First-principles data

When thoreaulite (SnTa₂O₆) (temperature: 300, mass of: Ta, mass: 92.9) is calculated with Boltzmann equation in r2SCAN, with Ta's mass set to 92.9, the relative coherence contribution to the lattice thermal conductivity at 300 K (BTE, r2SCAN, one element's mass changed) is 16.67 %, the four-phonon contribution to the total scattering rate of heat-carrying phonons at 300 K with one element's mass modified (BTE, r2SCAN) is 15.6 %, the phonon mean free path at 50% cumulative lattice thermal conductivity at 300 K (BTE, r2SCAN, one element's mass changed) is 18.2 nm, the κph,a (300 K, r2SCAN BTE, modified mass for one atomic species) is 2.57 W/(m K), the r2SCAN lattice thermal conductivity κ_lat in the b direction at 300 K from the Boltzmann transport equation with one element's mass altered is 3.09 W/(m K) and the c-axis lattice thermal conductivity at 300 K from the Boltzmann transport equation in r2SCAN with the atomic mass of one element altered is 4.00 W/(m K).

We ran Boltzmann equation in r2SCAN+rVV10, with O's mass set to 79 on orthorhombic Y₃GaO₆ (space group Cmc2₁) (temperature: 300, mass of: O, mass: 79.0) and found that its relative coherence contribution to the lattice thermal conductivity at 300 K (BTE, r2SCAN, one element's mass changed) is 10.53 %, its four-phonon contribution to the total scattering rate of heat-carrying phonons at 300 K with one element's mass modified (BTE, r2SCAN) is 5.4 %, its phonon mean free path at 50% cumulative lattice thermal conductivity at 300 K (BTE, r2SCAN, one element's mass changed) is 27.5 nm, its κph,a (300 K, r2SCAN BTE, modified mass for one atomic species) is 3.96 W/(m K), its r2SCAN lattice thermal conductivity κ_lat in the b direction at 300 K from the Boltzmann transport equation with one element's mass altered is 3.32 W/(m K) and its c-axis lattice thermal conductivity at 300 K from the Boltzmann transport equation in r2SCAN with the atomic mass of one element altered is 4.82 W/(m K).